Simulation summary

We ran DFT (PBE) on KNiO2Rb (Cmcm) and found that its average distance d_avg from K to the 5 nearest atoms is 2.905 Å.